Formula, System, Functional, Remark, Result
amorphous oxide with a metal composition of In:Ga:Zn = 3:1:1, "O atom (bonded to 2 In and 2 Zn; 3.38 Å from the defect) at an O vacancy with one H 3.9 Å away (charge -1; as H on metal; the missing O was bonded to 2 In and 1 Zn; the metals nearest to the vacant site are Ga at 1.1 Å, Zn at 1.8 Å, Zn at 2.0 Å, In at 3.3 Å and Zn at 3.4 Å)", LAK on r2SCAN geometries, "such values missed their lab check; a learned potential made the glass; it may ionize in a larger cell; metals trap two of the electrons, and in HSE06 such forms are almost never as stable as charge +1", quadrupole coupling C_Q of ¹⁷O 2.38 MHz
amorphous oxide with a metal composition of In:Ga:Zn = 1:3:6, "O atom (bonded to 1 In, 1 Ga and 1 Zn; 2.54 Å from the defect) at interstitial H (charge -1; as a hydroxyl; nearest metals Zn at 2.3 Å, Zn at 2.5 Å, Ga at 2.6 Å, Ga at 2.6 Å and Zn at 2.7 Å)", HSE06 on r2SCAN geometries, "such values missed their lab check; a learned potential made the glass; it may ionize in a larger cell; metals trap two of the electrons, and in HSE06 such forms are almost never as stable as charge +1", quadrupole coupling C_Q of ¹⁷O 4.00 MHz
amorphous In2O3, "O atom (bonded to 4 In; 2.50 Å from the defect) at interstitial H (charge +1; as a hydroxyl; nearest metals In at 2.4 Å, In at 2.7 Å, In at 2.7 Å, In at 2.8 Å and In at 2.8 Å)", r2SCAN, such values missed their lab check; a learned potential made the glass, quadrupole coupling C_Q of ¹⁷O -3.05 MHz; field-gradient asymmetry η 0.55
amorphous oxide with a metal composition of In:Ga:Zn = 2:1:3, "O atom (bonded to 2 In and 2 Zn at 1.95 to 2.20 Å), pristine structure from quench run 6", LAK on r2SCAN geometries, such values missed their lab check; a learned potential made the glass, quadrupole coupling C_Q of ¹⁷O 1.53 MHz
amorphous In-Ga-O with In:Ga = 1:2, "O atom (bonded to 1 In and 2 Ga; 3.47 Å from the defect) at interstitial H (charge -1; as H on metal; nearest metals Ga at 1.7 Å, In at 1.9 Å, Ga at 3.1 Å, Ga at 3.2 Å and In at 3.2 Å)", LAK on r2SCAN geometries, such values missed their lab check; a learned potential made the glass; usually not the lowest form at this charge; includes a lasting rearrangement of the glass, quadrupole coupling C_Q of ¹⁷O 3.38 MHz
amorphous Ga-Zn-O with Ga:Zn = 1:5, "O atom (bonded to 1 Ga and 3 Zn at 1.84 to 2.05 Å), pristine structure from quench run 3", r2SCAN with semicore states, such values missed their lab check; a learned potential made the glass, quadrupole coupling C_Q of ¹⁷O -3.16 MHz
amorphous In-Ga oxide (In:Ga = 1:1), "O atom (bonded to 1 In and 2 Ga at 1.84 to 2.18 Å) (the higher in coupling of 2 such), defect-free, quenched sample 7", LAK on r2SCAN geometries, such values missed their lab check; a learned potential made the glass, quadrupole coupling C_Q of ¹⁷O 4.35 MHz
amorphous In-Ga-Zn oxide (In:Ga:Zn = 1:2:1), "O atom (bonded to 2 In and 1 Ga; 3.82 Å from the defect) at interstitial H (charge -1; as a hydroxyl; nearest metals In at 2.7 Å, In at 2.9 Å, Ga at 3.1 Å, Ga at 3.2 Å and In at 3.2 Å)", LAK on r2SCAN geometries, "such values missed their lab check; a learned potential made the glass; metals trap two of the electrons, and in HSE06 such forms are almost never as stable as charge +1; includes a lasting rearrangement of the glass", quadrupole coupling C_Q of ¹⁷O 3.37 MHz
low-density non-crystalline InGaZnO₄ (mass density 5.24 g/cm³), "O atom (bonded to 2 In, 1 Ga and 1 Zn; 2.73 Å from the defect) at an O vacancy with one H 3.1 Å away (charge -1; as H on metal; the missing O was bonded to 1 In, 2 Ga and 1 Zn; the metals nearest to the vacant site are Zn at 1.6 Å, In at 2.0 Å, Ga at 2.3 Å, In at 3.2 Å and Ga at 3.4 Å)", r2SCAN, "such values missed their lab check; a learned potential made the glass; it may ionize in a larger cell; metals trap two of the electrons, and in HSE06 such forms are almost never as stable as charge +1", quadrupole coupling C_Q of ¹⁷O 2.76 MHz; field-gradient asymmetry η 0.69
amorphous In-Ga-O with In:Ga = 3:1, "O atom (bonded to 3 In and 1 Ga at 1.93 to 2.32 Å), pristine structure from quench run 5", LAK on r2SCAN geometries, such values missed their lab check; a learned potential made the glass, quadrupole coupling C_Q of ¹⁷O 2.58 MHz
amorphous In-Zn-O with In:Zn = 1:5, "O atom (bonded to 4 Zn; 3.89 Å from the defect) at interstitial H (charge -1; as a hydroxyl; nearest metals Zn at 2.4 Å, Zn at 2.5 Å, Zn at 2.7 Å, Zn at 2.8 Å and In at 2.8 Å)", r2SCAN, "such values missed their lab check; a learned potential made the glass; it may ionize in a larger cell; metals trap two of the electrons, and in HSE06 such forms are almost never as stable as charge +1; includes a lasting rearrangement of the glass", quadrupole coupling C_Q of ¹⁷O 2.80 MHz; field-gradient asymmetry η 0.07
amorphous In-Ga-Zn oxide (In:Ga:Zn = 3:1:2), "O atom (bonded to 1 In, 1 Ga and 1 Zn; 3.92 Å from the defect) at an O vacancy with one H 4.4 Å away (charge -1; as H on metal; the missing O was bonded to 3 In; the metals nearest to the vacant site are In at 1.5 Å, In at 2.2 Å, Ga at 2.5 Å, In at 2.7 Å and In at 3.5 Å)", HSE06 on r2SCAN geometries, "such values missed their lab check; a learned potential made the glass; it may ionize in a larger cell; metals trap two of the electrons, and in HSE06 such forms are almost never as stable as charge +1; includes a lasting rearrangement of the glass", quadrupole coupling C_Q of ¹⁷O 5.42 MHz
amorphous In-Zn-O with In:Zn = 5:1, "O atom (bonded to 4 In; 3.04 Å from the defect) at an O vacancy holding two H (charge 0; as two H on metals; the missing O was bonded to 2 In and 1 Zn; nearest metals Zn at 1.9 Å, In at 2.2 Å, In at 2.4 Å, Zn at 3.2 Å and In at 3.4 Å)", LAK on r2SCAN geometries, such values missed their lab check; a learned potential made the glass; the structure isn't a minimum in HSE06, quadrupole coupling C_Q of ¹⁷O 2.04 MHz
amorphous oxide with a metal composition of In:Ga:Zn = 1:1:2, "O atom (bonded to 4 Zn; 3.65 Å from the defect) at an O vacancy (charge +2; the missing O was bonded to 4 Zn; nearest metals Zn at 1.9 Å, Zn at 2.2 Å, Zn at 2.4 Å, Zn at 2.7 Å and Zn at 2.9 Å)", r2SCAN, such values missed their lab check; a learned potential made the glass, quadrupole coupling C_Q of ¹⁷O 2.74 MHz; field-gradient asymmetry η 0.74
amorphous In-Ga-O with In:Ga = 1:5, "O atom (bonded to 3 Ga; 3.04 Å from the defect) at an O vacancy holding one H (charge +1; as H on metal; the missing O was bonded to 3 Ga; nearest metals Ga at 1.9 Å, Ga at 2.1 Å, Ga at 2.4 Å, Ga at 3.4 Å and Ga at 3.6 Å)", LAK on r2SCAN geometries, such values missed their lab check; a learned potential made the glass; includes a lasting rearrangement of the glass, quadrupole coupling C_Q of ¹⁷O 6.58 MHz
amorphous In-Ga oxide (In:Ga = 2:1), "O atom (bonded to 3 In and 1 Ga; 2.65 Å from the defect) at an O vacancy holding one H (charge +1; as H on metal; the missing O was bonded to 3 In and 1 Ga; nearest metals In at 2.2 Å, In at 2.2 Å, In at 2.2 Å, Ga at 2.3 Å and Ga at 4.0 Å)", LAK on r2SCAN geometries, such values missed their lab check; a learned potential made the glass, quadrupole coupling C_Q of ¹⁷O 2.62 MHz
amorphous Ga-Zn-O with Ga:Zn = 1:1, "O atom (bonded to 2 Ga and 1 Zn; to 3 Ga and 1 Zn without the defect; 2.84 Å from the defect) at interstitial H (charge -1; as a hydroxyl; nearest metals Ga at 2.5 Å, Zn at 2.6 Å, Zn at 2.7 Å, Ga at 2.7 Å and Ga at 3.6 Å)", LAK on r2SCAN geometries, such values missed their lab check; a learned potential made the glass; metals trap two of the electrons; includes a lasting rearrangement of the glass, quadrupole coupling C_Q of ¹⁷O 4.78 MHz
amorphous In-Zn-O with In:Zn = 2:1, "O atom (bonded to 2 In and 2 Zn; 3.80 Å from the defect) at interstitial H (charge -1; as a hydroxyl; nearest metals Zn at 2.1 Å, Zn at 2.4 Å, In at 2.7 Å, In at 2.8 Å and In at 2.9 Å)", LAK on r2SCAN geometries, "such values missed their lab check; a learned potential made the glass; it may ionize in a larger cell; metals trap two of the electrons, and in HSE06 such forms are almost never as stable as charge +1", quadrupole coupling C_Q of ¹⁷O 2.10 MHz
amorphous In-Ga-Zn oxide (In:Ga:Zn = 4:1:1), "O atom (bonded to 2 In and 2 Zn; 3.82 Å from the defect) at two interstitial H from a split H2 (charge 0; as one H on metal and a hydroxyl; the metals nearest to either H are In at 1.8 Å, In at 2.6 Å, In at 2.6 Å, In at 2.6 Å and In at 2.7 Å)", HSE06 on r2SCAN geometries, such values missed their lab check; a learned potential made the glass, quadrupole coupling C_Q of ¹⁷O 1.83 MHz
amorphous oxide with a metal composition of In:Ga:Zn = 5:1:6, "O atom (bonded to 1 Ga and 3 Zn; 2.01 Å from the defect) at interstitial H (charge -1; as a hydroxyl; nearest metals Zn at 2.4 Å, Zn at 2.4 Å, Zn at 2.4 Å, Ga at 2.6 Å and In at 2.7 Å)", LAK on r2SCAN geometries, "such values missed their lab check; a learned potential made the glass; it may ionize in a larger cell; metals trap two of the electrons, and in HSE06 such forms are almost never as stable as charge +1; includes a lasting rearrangement of the glass", quadrupole coupling C_Q of ¹⁷O -2.33 MHz
amorphous In-Ga-Zn oxide (In:Ga:Zn = 2:1:2), "O atom (bonded to 2 In and 2 Zn; 2.75 Å from the defect) at an O vacancy (charge +2; the missing O was bonded to 2 In, 1 Ga and 1 Zn; nearest metals Ga at 1.6 Å, Zn at 1.9 Å, In at 2.5 Å, In at 2.7 Å and In at 3.3 Å)", LAK on r2SCAN geometries, such values missed their lab check; a learned potential made the glass; includes a lasting rearrangement of the glass, quadrupole coupling C_Q of ¹⁷O -2.45 MHz
amorphous oxide with a metal composition of In:Ga:Zn = 2:3:1, "O atom (bonded to 1 In, 1 Ga and 1 Zn at 1.84 to 2.08 Å), pristine structure from quench run 4", LAK on r2SCAN geometries, such values missed their lab check; a learned potential made the glass, quadrupole coupling C_Q of ¹⁷O 3.49 MHz
amorphous Ga-Zn-O with Ga:Zn = 5:1, "O atom (bonded to 1 Ga and 2 Zn; 2.66 Å from the defect) at interstitial H (charge -1; as H on metal; nearest metals Ga at 1.6 Å, Zn at 2.2 Å, Zn at 2.8 Å, Ga at 2.9 Å and Ga at 3.0 Å)", LAK on r2SCAN geometries, such values missed their lab check; a learned potential made the glass; usually not the lowest form at this charge, quadrupole coupling C_Q of ¹⁷O 5.20 MHz
amorphous Ga-Zn oxide (Ga:Zn = 2:1), "O atom (bonded to 3 Ga at 1.86 to 2.04 Å), defect-free, quenched sample 7", r2SCAN with semicore states, such values missed their lab check; a learned potential made the glass, quadrupole coupling C_Q of ¹⁷O 5.90 MHz
amorphous oxide with a metal composition of In:Ga:Zn = 1:4:1, "O atom (bonded to 2 In and 2 Ga at 1.97 to 2.17 Å), pristine structure from quench run 4", LAK on r2SCAN geometries, "such values missed their lab check; a learned potential made the glass; the sign means little, as η is near 1", quadrupole coupling C_Q of ¹⁷O 1.53 MHz
amorphous In-Ga-Zn oxide (In:Ga:Zn = 3:2:1), "O atom (bonded to 3 Ga; 3.88 Å from the defect) at an O vacancy holding two H (charge 0; as two H on metals; the missing O was bonded to 1 In, 1 Ga and 1 Zn; nearest metals Ga at 1.8 Å, Zn at 1.9 Å, In at 2.2 Å, Ga at 3.2 Å and Ga at 3.5 Å)", LAK on r2SCAN geometries, such values missed their lab check; a learned potential made the glass, quadrupole coupling C_Q of ¹⁷O 5.88 MHz
amorphous Ga2O3, "O atom (bonded to 4 Ga; 3.72 Å from the defect) at interstitial H (charge +1; as a hydroxyl; nearest metals Ga at 2.5 Å, Ga at 2.5 Å, Ga at 2.6 Å, Ga at 2.8 Å and Ga at 2.8 Å)", r2SCAN, such values missed their lab check; a learned potential made the glass, quadrupole coupling C_Q of ¹⁷O -3.30 MHz; field-gradient asymmetry η 0.58
amorphous oxide with a metal composition of In:Ga:Zn = 5:1:3, "O atom (bonded to 3 In; 3.56 Å from the defect) at an O vacancy holding one H (charge -1; as H on metal; the missing O was bonded to 2 In and 2 Zn; nearest metals In at 1.7 Å, In at 2.0 Å, Zn at 2.3 Å, Zn at 2.9 Å and Ga at 3.6 Å)", LAK on r2SCAN geometries, "such values missed their lab check; a learned potential made the glass; it may ionize in a larger cell; metals trap two of the electrons, and in HSE06 such forms are almost never as stable as charge +1", quadrupole coupling C_Q of ¹⁷O 3.97 MHz
amorphous In-Zn oxide (In:Zn = 1:1), "O atom (bonded to 2 In and 2 Zn; 2.64 Å from the defect) at an O vacancy with one H 3.6 Å away (charge -1; as H on metal; the missing O was bonded to 1 In and 3 Zn; the metals nearest to the vacant site are In at 2.0 Å, Zn at 2.1 Å, In at 2.4 Å, In at 2.6 Å and Zn at 3.1 Å)", LAK on r2SCAN geometries, "such values missed their lab check; a learned potential made the glass; it may ionize in a larger cell; metals trap two of the electrons, and in HSE06 such forms are almost never as stable as charge +1", quadrupole coupling C_Q of ¹⁷O -1.26 MHz
amorphous In-Zn-O with In:Zn = 1:2, "O atom (bonded to 1 In and 3 Zn; 3.57 Å from the defect) at an O vacancy (charge +2; the missing O was bonded to 2 In and 2 Zn; nearest metals Zn at 1.9 Å, In at 1.9 Å, Zn at 2.0 Å, In at 2.5 Å and Zn at 3.0 Å)", LAK on r2SCAN geometries, such values missed their lab check; a learned potential made the glass, quadrupole coupling C_Q of ¹⁷O -1.86 MHz
amorphous Ga-Zn-O with Ga:Zn = 1:2, "O atom (bonded to 1 Ga and 3 Zn; 3.29 Å from the defect) at an O vacancy (charge 0; the missing O was bonded to 1 Ga and 3 Zn; nearest metals Zn at 1.4 Å, Ga at 1.7 Å, Zn at 2.5 Å, Zn at 2.7 Å and Zn at 2.8 Å)", LAK on r2SCAN geometries, "such values missed their lab check; a learned potential made the glass; the sign means little, as η is near 1", quadrupole coupling C_Q of ¹⁷O -2.33 MHz
amorphous In-Zn-O with In:Zn = 1:3, "O atom (bonded to 1 In and 3 Zn; 3.14 Å from the defect) at an O vacancy with one H 2.4 Å away (charge -1; as H on metal; the missing O was bonded to 1 In and 3 Zn; the metals nearest to the vacant site are In at 1.7 Å, Zn at 1.8 Å, Zn at 2.0 Å, Zn at 2.3 Å and In at 3.3 Å)", HSE06 on r2SCAN geometries, "such values missed their lab check; a learned potential made the glass; it may ionize in a larger cell; metals trap two of the electrons, and in HSE06 such forms are almost never as stable as charge +1", quadrupole coupling C_Q of ¹⁷O -2.47 MHz